## Mg2SeTe (P3m1), at 3 GPa
r2SCAN meta-GGA results
minimum optical phonon frequency ω_min at the Γ point (imaginary modes negative): 45.45 cm-1
mean κ_lat (T = 300 K): 9.047 W/m·K
κL perpendicular to c at 300 K: 9.548 W/m·K
κph ∥ c at 300 K: 8.046 W/m·K
Tr(κL)/3 at 300 K with zero isotopic mass variance: 9.488 W/m·K

## TaRhAl (Imma, orthorhombic)
r2SCAN meta-GGA results
minimum optical phonon frequency ω_min at the Γ point (imaginary modes negative): 51.81 cm-1

## CdSnS3 (R-3), on the lattice of ZnSnS3
rVV10 results
minimum optical phonon frequency ω_min at the Γ point (imaginary modes negative): 36.02 cm-1

## YVOSe₂ (C2/m, monoclinic)
r2SCAN meta-GGA results
minimum optical phonon frequency ω_min at the Γ point (imaginary modes negative): 75.25 cm-1

## PbCl4 (C2/c), at 3 GPa
r2SCAN+D3(BJ) results
minimum optical phonon frequency ω_min at the Γ point (imaginary modes negative): 38.75 cm-1

## Ca₂HgP₂ (I4/mmm, tetragonal)
BLYP results
minimum optical phonon frequency ω_min at the Γ point (imaginary modes negative): 52.77 cm-1

## Sn2Pb3Se6 (C2), on the lattice of Sn2Ge3Se6
PET-MAD-S 1.6 (machine-learned potential) results
minimum optical phonon frequency ω_min at the Γ point (imaginary modes negative): 43.13 cm-1

## CaAg2SiSTe3 (Cm)
DFT (PBEsol) results
minimum optical phonon frequency ω_min at the Γ point (imaginary modes negative): 16.68 cm-1